First-principles data

r²SCAN (on a learned potential's structures, which DFT didn't relax again where its forces were small, with any size correction from that potential's own relaxations) predicts that Sr2AlSbO6 (space group Fm-3m, no. 225) (ion: H, by: interstitial, directions: 3) has an E_m (H_i, 3D) of 0.62 eV.